DFT results

oxidative addition reaction Pt(CH2CHCH2)2 + Si2H6 → Pt(CH2CHCH2)2(SiH3)2 in the gas phase; ωB97X-D3(BJ); Hirshfeld charge on the Pt in the first reactant 0.27 e; Si-Si distance (reacting bond in the second reactant) 2.33 Å; Si-Si Mayer bond order (reacting bond in the second reactant) 0.95; Hirshfeld charge on the Si at the reaction site in the second reactant 0.2 e
monoclinic InGaZnO4 (indium gallium zinc oxide) (P2/m), N(O)-v(In), Ga and Zn ordered in rows, charge +2, C1 symmetry, local vibrational mode: the 2nd highest of 3, an asymmetric O-N-O stretch; r²SCAN; share of the mode's kinetic energy (on the defect's N) 0.64; share of the mode's kinetic energy (on an O 1.26 Å from the defect's N) 0.18; share of the mode's kinetic energy (on an O 1.27 Å from the defect's N) 0.17
product complex of the gas-phase silylation MoH2Cp2 + SiH4 → MoH2(SiH3)Cp + CpH, 2S+1 = 1; ωB97X-D3(BJ); entropy at 298 K and 1 bar relative to the separated reactants -147.6 J/(mol K); C-Si distance (additional bond between the two reactants) 2.66 Å; C-Si Mayer bond order (additional bond between the two reactants) 0.18; H-Si distance (additional bond between the two reactants) 1.99 Å; H-Si Mayer bond order (additional bond between the two reactants) 0.22; total Hirshfeld charge on the first reactant's atoms 0.13 e
sapphire (aluminium oxide), H(i) defect, total magnetization (μB): 0 for q = +1, 1 for q = 0; r²SCAN (remark: one charge is never the lowest (negative U); one vibration describes it poorly; from an extrapolated curve; such barriers missed their lab check, and real ones can be far lower); classical capture barrier from the configuration-coordinate curves (electron capture at charge +1) 0.50 eV; Marcus capture barrier (electron capture at charge +1) 0.25 eV
reaction TaF5(g) + 13/2 SiH2I2(g) → TaSi2(s) + 5/4 SiF4(g) + 13/4 SiI4(g) + 13/2 H2(g), per TaF5 consumed; CCSD(T) with measured sublimation enthalpies and rev-vdW-DF2's formation energy of the solid; reaction enthalpy at 298 K -3.60 eV
(110)-stacked superlattice of perovskite-structured SrTiO3 and CaTiO3, cation planes per layer: 1 and 1 alternating, stress: 0, space group: P42mc, axes: pseudocubic, a ≤ b; GGA-PBEsol (remark: the same calculation in r2SCAN+rVV10 missed its lab check; the cell is polar, so this may be a frozen ferroelectric's response; omits the quantum motion that keeps real SrTiO3 non-polar); soft-mode frequency along a 93 cm-1; soft-mode frequency along b 93 cm-1; soft-mode frequency along c 99 cm-1; soft-mode share of the ionic permittivity along a 0.20; soft-mode share of the ionic permittivity along b 0.20; soft-mode share of the ionic permittivity along c 0.34
single gas-phase pair of neutral Zn and Cs atoms, lowest-lying state found, measured from the free-atom dissociation limit; scalar-relativistic Hartree-Fock (remark: not checked against measurements); interaction energy (0.3 Å apart) 9821.7 eV; interaction energy (0.35 Å apart) 6627.3 eV; interaction energy (0.4 Å apart) 4659.4 eV; interaction energy (0.45 Å apart) 3275.3 eV; interaction energy (0.5 Å apart) 2353.8 eV; interaction energy (0.6 Å apart) 1314.4 eV
the gas-phase dissociation HCOCl⁻ (in loosely held pieces) → HCO⁻ + Cl; ωB97M-V//ωB97X-D3(BJ) (remark: not checked against measurements); dissociation energy at 0 K 3.85 eV